Simulation summary

DFT-LDA predicts that Cr6PdPtN2 [Fm-3m] (remark: doubtful: the cell and its end members may not have kept one structure) has a mixing enthalpy with respect to Pm-3m Cr3PtN and Pm-3m Cr3PdN of -0.630 meV/atom.